tetragonal BaLa₅Se₈ (I4̄, tetragonal) by r²SCAN => second-order elastic constant C33 110.9 GPa, second-order elastic constant C44 27.10 GPa, Poisson's ratio from the Hill-averaged bulk and shear moduli 0.294, longitudinal sound velocity v_l (polycrystalline) 3.995 km/s, shear sound speed (polycrystalline) 2.157 km/s, Debye temperature (elastic) 236.5 K
Mg4La4N4SO3 (Cm), +4.5% biaxial strain in the (001) plane, other dimensions held by GGA-PBEsol => ⟨σ_∥⟩ (tension positive) 7.057 GPa
orthorhombic carbon diselenide (Pnma, orthorhombic), P = 2 GPa by B1WC => calculated direct gap E_g,dir 2.819 eV
orthorhombic Ca₂PN₃ (Cmce, orthorhombic) by HSE => energy at which optical absorption first reaches 10 per micrometre 4.672 eV, power reflection coefficient at 589 nm 13.64 %, refractive index at 589 nm 2.171, extinction coefficient κ (λ = 589 nm) 0.000, refractive index at 193 nm 2.510, extinction coefficient κ (λ = 193 nm) 0.795
In4AlP4As (R3m) by r2SCAN+rVV10 (remark: doubtful: it includes the strain energy of another functional's geometry) => E_f -0.40 eV atom⁻¹
tetragonal Sr₂PtCoSi₂ (P4̄m2, tetragonal) by PBEsol+DMFT => maximum dynamically screened moment of a d shell in the paramagnetic state 0.266 μB, largest instantaneous d-electron local moment 1.393 μB, quasiparticle mass renormalization 1.227
monoclinic ordered Al₀.₂₅Ga₀.₇₅Te₀.₇₅Se₀.₂₅ (Cm, monoclinic) by r2SCAN+D3(BJ) (remark: doubtful) => average electron effective mass 0.33 m_e
rhombohedral magnesium cyanamide (R3̄m, rhombohedral), -1% [0001] uniaxial strain by GW (G0W0@PBE) => calculated direct gap E_g,dir 6.502 eV
orthorhombic ordered Sr₀.₅Ca₀.₅PdO₃ (Amm2, orthorhombic) by LDA => reciprocal of the direction-averaged inverse hole effective mass 2.132 m_e
Mn5B2 (C2/c) by r²SCAN => N(E) within ~0.4 eV of E_F 0.566 states/eV per atom, near-E_F spin polarization -25.00 %, max. atomic spin moment m_s 3.284 μB
trigonal HfV₃Al₂C₂ (P3m1, trigonal), same cell size and shape as HfV₃In₂C₂ by GAM => N(E) within ~0.2 eV of E_F 0.642 states/eV per atom
orthorhombic ordered Hg₀.₅Zn₀.₅PbSe₀.₅Te₁.₅ (Pmm2, orthorhombic) by LDA => cell volume per atom 34.7 Å³/atom
stannite Cu₂HgSnTe₄, +1.2% [001] uniaxial strain by PET-OMat-S (machine-learned potential) => elastic strain energy 0.361 meV atom⁻¹, σ (uniaxial, tension positive) 0.328 GPa
trigonal Mg₂Ga₂O₂Se₃ (P3̄m1, trigonal) by PBEsol+D3(BJ) => E_f -1.33 eV atom⁻¹
KTlCdSnSe4 (I222) by OFR2 => cell volume per atom 27.5 Å³/atom
Ag3CuCl8 (R-3m) by PET-MAD-S 1.6 (machine-learned potential) => lowest ω_opt(Γ) (< 0 if imaginary) -55.16 cm^-1
trigonal Rb₂PdNiH₆ (P3̄m1, trigonal) by r²SCAN => second-order elastic constant C33 155.9 GPa, second-order elastic constant C44 5.57 GPa, Poisson's ratio from the Hill-averaged bulk and shear moduli 0.292, longitudinal sound velocity v_l (polycrystalline) 3.504 km/s, shear sound speed (polycrystalline) 1.899 km/s, Debye temperature (elastic) 255.8 K
triclinic C₁₈H₁₄O₂S₂ (P1̄, triclinic), P = 2 GPa by r2SCAN+D3(BJ) => length of lattice vector a 3.610 angstrom, b 9.599 angstrom, length of lattice vector c 10.21 angstrom, crystal density 1.649 g cm⁻³, ⟨d_NN⟩ 1.164 angstrom, distance from hydrogen to the closest atom in its first coordination shell 1.080 angstrom
monoclinic C₁₄H₁₈Ag₂Cl₄N₂ (C2/m, monoclinic) by LDA => calculated direct gap E_g,dir 0.925 eV
hexagonal Ba₂PtCoSb₂ (P6̄m2, hexagonal) by r²SCAN => magnetic moment per atom 0.38 μB/atom
Ti4InSnC2 (P-6m2) by HSEsol => lowest ω_opt(Γ) (< 0 if imaginary) 72.77 cm^-1
tetragonal Cs₃Ag₂I (P4/mmm, tetragonal) by GGA-PBEsol => E_f -0.43 eV atom⁻¹
W4S6TeSe (P1) by GLLB-SC => reciprocal of the direction-averaged inverse hole effective mass 0.827 m_e
Sr2CuZn2Sb3 (P63/mmc), at 2 GPa by HSE12 => calculated direct gap E_g,dir 0.373 eV